Formula & Case & Functional & Shortest Ni–Al bond length [angstrom] & Maximum Ni–Al bond length [angstrom] & Ni-Ni bond length (min) [angstrom] & Longest Ni–Ni bond length [angstrom] & Interatomic distance of the Ni-N bond (substrate to adsorbate) [angstrom] \\
\hline
pristine NiAl(110) & surface Ni atom (bonded to 6 Al and 4 Ni, and to N of the adsorbate; level with the adsorbate-free surface's top heavy atom) beside intact adsorbed NH2, coverage 1.08 per nm² & r2SCAN+rVV10 & 2.46 & 2.58 & 2.82 & 2.98 & 2.02 \\